DFT results

With r2SCAN+rVV10, we obtain for a free-standing rock-salt (Fm-3m) MgO(100) slab with 8 cation layers (2 by 2 cell, each surface having taken up 2 H2O for every 35 Å²) (remark: not checked against measurements) a mean effective coordination number CN_eff for cation plane 1 from the top surface and its counterpart from the bottom surface of 5.5, a mean effective coordination number CN_eff for cation plane 2 from the top surface and its counterpart from the bottom surface of 6.0, a mean effective coordination number CN_eff for cation plane 3 from the top surface and its counterpart from the bottom surface of 6.0 and a mean effective coordination number CN_eff for cation plane 4 from the top surface and its counterpart from the bottom surface of 6.0.
With r2SCAN+rVV10, we obtain for a freestanding (100)-oriented monoclinic HfO2 (P21/c) thin film with a thickness of 6 cation layers (H2O coverage of 3 per 27 Å² on each side) (remark: not checked against measurements; some molecules are loosely bound and turn easily; sensitive to the arrangement of H) an ECN of cation layer 1 from the higher-vacuum-level face of 6.8, an ECN of cation layer 2 from the higher-vacuum-level face of 6.8, an ECN of cation layer 3 from the higher-vacuum-level face of 6.8, an ECN of cation layer 4 from the higher-vacuum-level face of 6.8, an ECN of cation layer 5 from the higher-vacuum-level face of 6.8 and an ECN of cation layer 6 from the higher-vacuum-level face of 6.8.
Calculations on a substrate-free ZrO2 film 6 cation layers thick, cut parallel to the (110) plane of the tetragonal P42/nmc crystal (hkl in the 3.6 × 3.6 × 5.2 Å cell setting, O → 2 F substitution at a coverage of 1 per 26 Å² on each surface) with r2SCAN+rVV10 (remark: not checked against measurements; it may have no barrier to the lower form; only metastable) yield an ECN of cation layer 1 from the higher-vacuum-level face of 6.1, an ECN of cation layer 2 from the higher-vacuum-level face of 6.8, an ECN of cation layer 3 from the higher-vacuum-level face of 6.6, an ECN of cation layer 4 from the higher-vacuum-level face of 6.6, an ECN of cation layer 5 from the higher-vacuum-level face of 6.9 and an ECN of cation layer 6 from the higher-vacuum-level face of 6.1.
Calculations on a freestanding Hf0.5Zr0.5O2 membrane with (010) faces and 6 cation layers, derived from the antipolar orthorhombic Pbca polymorph ((hkl) in the 10.0 × 5.2 × 5.1 Å cell setting, Hf/Zr ordered in alternate planes, in-plane εxx = εyy = +1.5%, no adsorbates) with r2SCAN+rVV10 (remark: not checked against measurements) yield an ECN of cation layer 1 from the higher-vacuum-level face of 5.0, an ECN of cation layer 2 from the higher-vacuum-level face of 6.8, an ECN of cation layer 3 from the higher-vacuum-level face of 6.8, an ECN of cation layer 4 from the higher-vacuum-level face of 6.8, an ECN of cation layer 5 from the higher-vacuum-level face of 6.7 and an ECN of cation layer 6 from the higher-vacuum-level face of 5.1.
With r2SCAN+rVV10, we obtain for a free-standing (101) film of 7 cation layers cut from rutile (P42/mnm) TiO2 (bare) (remark: not checked against measurements) a mean effective coordination number CN_eff for cation plane 1 from the top surface and its counterpart from the bottom surface of 4.3, a mean effective coordination number CN_eff for cation plane 2 from the top surface and its counterpart from the bottom surface of 5.8, a mean effective coordination number CN_eff for cation plane 3 from the top surface and its counterpart from the bottom surface of 5.9 and a mean effective coordination number CN_eff for cation plane 4 from the top surface and its counterpart from the bottom surface of 6.0.
Calculations on a wurtzite AlN (11-20) slab model (space group P63mc, 10 cation layers, no substrate) (H2O coverage of 1 per 27 Å² on each side) with r2SCAN+rVV10 (remark: not checked against measurements) yield a mean effective coordination number CN_eff for cation plane 1 from the top surface and its counterpart from the bottom surface of 3.4, a mean effective coordination number CN_eff for cation plane 2 from the top surface and its counterpart from the bottom surface of 4.0, a mean effective coordination number CN_eff for cation plane 3 from the top surface and its counterpart from the bottom surface of 4.0, a mean effective coordination number CN_eff for cation plane 4 from the top surface and its counterpart from the bottom surface of 4.0 and a mean effective coordination number CN_eff for cation plane 5 from the top surface and its counterpart from the bottom surface of 4.0.
Calculations on a free-standing (100) film of 2 cation layers cut from body-centred tetragonal (P42/mnm) ZnO (pristine surface, indexed using lattice parameters 5.5, 5.5 and 3.3 Å) with r2SCAN+rVV10 (remark: not checked against measurements) yield a mean effective coordination number CN_eff for cation plane 1 from the top surface and its counterpart from the bottom surface of 3.2.
With r2SCAN+rVV10, we obtain for an unsupported (101) slab of rutile GeO2 (space group P42/mnm) containing 6 cation layers (under +2% biaxial strain, clean surfaces) (remark: not checked against measurements) a mean effective coordination number CN_eff for cation plane 1 from the top surface and its counterpart from the bottom surface of 4.7, a mean effective coordination number CN_eff for cation plane 2 from the top surface and its counterpart from the bottom surface of 5.9 and a mean effective coordination number CN_eff for cation plane 3 from the top surface and its counterpart from the bottom surface of 5.9.
With r2SCAN+rVV10, we obtain for an isolated slab of 4 cation layers cleaved from bulk Fm-3m fluorite CeO2 parallel to (110) (adsorbate-free) (remark: not checked against measurements) a mean effective coordination number CN_eff for cation plane 1 from the top surface and its counterpart from the bottom surface of 5.9 and a mean effective coordination number CN_eff for cation plane 2 from the top surface and its counterpart from the bottom surface of 7.8.
With r2SCAN+rVV10, we obtain for an unsupported (001) slab of rutile SnO2 (space group P42/mnm) containing 11 cation layers (adsorbate-free) (remark: not checked against measurements) a mean effective coordination number CN_eff for cation plane 1 from the top surface and its counterpart from the bottom surface of 4.0, a mean effective coordination number CN_eff for cation plane 2 from the top surface and its counterpart from the bottom surface of 5.9, a mean effective coordination number CN_eff for cation plane 3 from the top surface and its counterpart from the bottom surface of 6.0, a mean effective coordination number CN_eff for cation plane 4 from the top surface and its counterpart from the bottom surface of 6.0, a mean effective coordination number CN_eff for cation plane 5 from the top surface and its counterpart from the bottom surface of 6.0 and a mean effective coordination number CN_eff for cation plane 6 from the top surface and its counterpart from the bottom surface of 6.0.